DFT results

Formula & Symmetry & Case & Functional & Distance from the Sc atom to its nearest neighbour, S (charge +1) [Å] & Displacement of the Sc atom from the lattice site (charge +1) [Å] \\
\hline
galena (lead sulphide) & Fm-3m & substitutional scandium impurity at the lead site & r2SCAN+rVV10 & 2.64 & 0.01 \\